Within r2SCAN+U, Ba2TmCu3O6 (P4/mmm, No. 123) is found to have a mean Bader basin volume V_Bader of Ba of 23.6 Å3, a mean Bader basin volume V_Bader of Tm of 11.7 Å3, a mean Bader basin volume V_Bader of Cu of 13.6 Å3 and a mean Bader basin volume V_Bader of O of 12.4 Å3.

Within r²SCAN, Sc3NbPd12 (P4/mmm, No. 123) is found to have a mean Bader basin volume V_Bader of Sc of 9.9 Å3, a mean Bader basin volume V_Bader of Nb of 12.7 Å3 and a mean Bader basin volume V_Bader of Pd of 17.2 Å3.

Within r2SCAN+rVV10, Cu2TeBr (P4mm, No. 99) is found to have a mean Bader basin volume V_Bader of Cu of 13.3 Å3, a mean Bader basin volume V_Bader of Te of 34.2 Å3 and a mean Bader basin volume V_Bader of Br of 30.6 Å3.

Cs2TlYBr6 (P21/c, No. 14) was studied in r2SCAN+rVV10, where its mean Bader basin volume V_Bader of Cs equals 40.1 Å3, its mean Bader basin volume V_Bader of Tl equals 31.5 Å3, its mean Bader basin volume V_Bader of Y equals 14.7 Å3 and its mean Bader basin volume V_Bader of Br equals 42.7 Å3.